DFT-LDA gives the (10-10) surface of Mg3N2 [P63/mmc] (6.0 Å film) a valence band maximum below the vacuum level of 3.67 eV.